{"formula": "ZnInGaO4", "sg": "R3m", "case": "Pt dopant on a Zn site", "xc": "HSE06", "remark": "a further charge may be stable; a charge may not be stable", "highest stable charge state [e]": 3}